PBEsol ΔSCF on r²SCAN+rVV10 geometries gives an N atom (bonded to 2 C and Zr) of intact adsorbed ZrCp(NMe2)3 on clean Ge(100)-p(2×2) with buckled dimers (surface coverage 0.78 nm⁻²) (remark: its lab check passed, but had no case like this; less sure, as electrons probably drifted into a level that the hole pulls down) a binding energy Eb of the nitrogen 1s level with respect to the vacuum level of the surface without adsorbates (calibrated to one measured line) of 404.09 eV.
r²SCAN ΔSCF on r²SCAN+rVV10 geometries predicts that a surface N atom (bonded to 3 Ga, and to Pt of the adsorbate; level with the adsorbate-free surface's top heavy atom) beside intact adsorbed Pt(MeCp)Me3 on bare GaN(10-10) (coverage 1.01 per nm²) (remark: its lab check passed, but had no case like this; partly dissociated, with a bond stretched by over 18%; at best metastable, as a reacted form is lower) has a binding energy Eb of the nitrogen 1s level with respect to the vacuum level of the surface without adsorbates (calibrated to one measured line) of 401.48 eV, a ΔBE(N 1s) vs. the substrate peak of -0.31 eV, a N 1s core-level shift excluding final-state screening, relative to the same line of the substrate of -0.18 eV and a core-hole screening contribution to the N 1s BE shift relative to the substrate signal of -0.13 eV.